{"compound": "orthorhombic HfTiSi4", "space_group": "F222, no. 22", "system": "(110) surface, 8.4 Å film", "method": "DFT (r2SCAN)", "work function [eV]": 4.10}
{"compound": "monoclinic NbCoTe2", "space_group": "P21/c, no. 14", "system": "sheet, 2 layers", "method": "DFT (PBE)", "work function [eV]": 4.38}
{"compound": "HfSeTe", "space_group": "P3m1", "system": "sheet, 5 layers", "method": "DFT (LDA)", "work function [eV]": 5.13}
{"compound": "β-mercury", "system": "(001) surface, 13.3 Å film", "expt.": "Hg (solid, R-3m): work function 4.49 eV", "method": "DFT (LDA)", "work function [eV]": 3.51}
{"compound": "half-Heusler TaCoSb", "system": "(110) surface, 4.2 Å film", "method": "DFT (PBE)", "work function [eV]": 4.38}
{"compound": "dhcp Al", "space_group": "P63/mmc", "system": "(0001) surface, 7.1 Å film", "expt.": "Al (fcc, Fm-3m): work function 4.2 eV (photoelectric)", "method": "SCAN", "work function [eV]": 3.85}
{"compound": "hcp magnesium", "space_group": "P63/mmc, no. 194", "system": "(10-10) surface, 22.0 Å film", "expt.": "Mg (P63/mmc): work function 3.7 eV (approximate value)", "method": "DFT (PBEsol)", "work function [eV]": 3.67}
{"compound": "titanium nitride", "system": "(110) surface, 9.0 Å film", "expt.": "TiN (Fm-3m): work function 4.6 eV", "method": "DFT (PBE)", "work function [eV]": 3.06}
{"compound": "orthorhombic WMoTe4", "space_group": "Pmn21, no. 31", "system": "sheet, 2 layers", "method": "DFT (LDA)", "work function [eV]": 4.61}
{"compound": "orthorhombic Si5CGe4", "space_group": "Imm2, no. 44", "system": "(100) surface, 5.6 Å film", "method": "DFT (r2SCAN)", "work function [eV]": 4.80}
{"compound": "NiAs-type chromium(II) selenide", "space_group": "P63/mmc, no. 194", "system": "(10-10) surface, 13.1 Å film", "method": "BLYP", "remark": "not the ground state", "work function [eV]": 4.24}
{"compound": "nickel", "system": "(111) film, about 10 Å thick, with Ag for the outermost Ni", "method": "DFT (PBE)", "work function [eV]": 4.80}
{"compound": "tetragonal NbNiAl2", "space_group": "I-4m2, no. 119", "system": "(100) surface, 3.8 Å film", "method": "DFT (PBEsol)", "work function [eV]": 3.99}
{"compound": "Ru", "system": "(0001) film, about 9 Å thick", "method": "DFT (r2SCAN)", "work function [eV]": 5.01}
{"compound": "HfTeS", "system": "sheet", "method": "r2SCAN+rVV10", "work function [eV]": 4.99}
{"compound": "hexagonal HfZrN2", "space_group": "P-6m2, no. 187", "system": "(11-20) surface, 7.8 Å film", "method": "DFT (LDA)", "work function [eV]": 4.06}